Calculated properties

[DD-PBE0 on HSE06 geometries] Ge, Cr at a substitutional site, at the measured lattice, charge -1, spin 3/2, about C3v symmetry, nucleus: Ge with 4 Ge at 2.45 to 2.46 Å, 6.17 Å from the atom with the most spin, mean of 6 alike (remark: may be spin-contaminated; sensitive to the k-mesh; the isotropic part lacks core polarization): isotropic ⁷³Ge hyperfine constant = 0.61 MHz, ⁷³Ge dipolar hyperfine constant T (A∥ = a_iso + 2T) = 0.28 MHz